First-principles data

At the PBEsol+DMFT level, 1T-niobium disulphide shows a max. long-lived d moment (PM state) of 0.156 μ_B, a largest instantaneous d-electron local moment of 1.674 μ_B and a quasiparticle mass renormalization of 1.116.
According to DFT-PBEsol, the (110) surface of Li4UO5 (I4/m) (9.5 Å film) has an electron affinity of 3.3 eV.
At the DFT-r2SCAN level, Ru$_{Hf}^{0}$ (8-fold site) in intermetallic Hf$_3$Ru$_4$Fe (P4/mmm) (32 atoms per supercell, pure elements as reference) shows a ΔE$_f$ of 3.3 eV.
According to DFT-r2SCAN, intermetallic Mn$_6$Co$_5$Pt(001) surface (Immm) (12.1 Å thick) has a magnetic moment per atom of 2.4 μB per atom.
According to MACE-MPA-0+D3(BJ) (machine-learned potential), Ba$_3$SrPBr$_5$ (Imm2) has a B$_0$ of 25 GPa.
According to r2SCAN+SOC, intermetallic VPtGa(100) surface (I4mm) (9.7 Å thick) has a surface energy σ of 2.1 J/m2.
At the PET-OMAD-S (machine-learned potential) level, Rb$_2$CdCl$_2$Br$_2$(001) surface (I4/mmm) (8.4 Å thick) shows a surface energy σ of 0.1 J/m2.
At the PET-OMat-S (machine-learned potential) level, v$_{Br}^{0}$ (5-fold site) in Na$_2$HgBr$_4$ (sodium mercury bromide) (Cmmm) (28 atoms per supercell, pure elements as reference) shows a ΔE$_f$ of 2.0 eV.
At the DFT-r2SCAN level, v$_{Hg}^{0}$ in CsNaHgTe$_2$ (cesium sodium mercury telluride) (I-4m2) (45 atoms per supercell, pure elements as reference) shows a ΔE$_f$ of 2.0 eV.
At the DFT-HSE06 level, the (001) surface of Sc2Zr3Ni2 (C2/m) (15.0 Å film) (remark: doubtful: it includes the strain energy of another functional's geometry) shows a surface energy σ of 1.8 J/m2.
According to SevenNet-l3i5 (machine-learned potential), C$_{P}$ in Ni$_5$ZnP (nickel zinc phosphide) (P4/mmm) (1/4 substitution) has a substitution energy E$_{sub}$ of 2.7 eV.
According to SevenNet-l3i5 (machine-learned potential), MgCdCu3Ga (P63mc) has a VRH shear modulus G of 25.07 GPa, a Young's modulus (Voigt–Reuss–Hill average) of 69.24 GPa, a maximum zone-centre vibrational frequency of the computational cell of 272.1 cm^-1, a mixing energy relative to Mg$_2$Cu$_3$Ga and Cd$_2$Cu$_3$Ga in the P63/mmc structure of -13.80 meV per atom, an isotropic Poisson ratio (VRH) of 0.381 and a polycrystalline P-wave velocity of 4.229 km s⁻¹.
At the DFT-PBEsol level, Ti$_3$Nb$_3$GeSi$_2$(10-10) surface (P-62m) (11.8 Å thick) shows a density of states within about 0.2 eV of the Fermi energy of 0.869 states/eV per atom.
At the DFT-PBEsol level, Cr$_{Li}^{0}$ in LiCrS$_2$ (lithium chromium sulfide) (C2/m) (32-atom simulation cell) shows a mean radial shift ⟨Δr⟩ of the defect's first neighbours (negative if inward) of -0.047 angstrom and a maximum displacement of a host atom from its unrelaxed position of 0.114 angstrom.
According to r2SCAN+D3(BJ), YHI$_2$ (R3m) has a lattice constant a of 3.985 angstrom, a unit cell dimension c of 23.25 angstrom, a density ρ of 5.356 g/cm^3, an average nearest-neighbor distance ⟨d$_{NN}$⟩ of 2.711 angstrom and a mean separation ⟨d⟩ between yttrium and its 3 closest neighbors of 2.301 angstrom.
At the HSE12 level, L12 MnPt$_3$ (remark: doubtful) shows a spin polarization near the Fermi level of 7.75 %.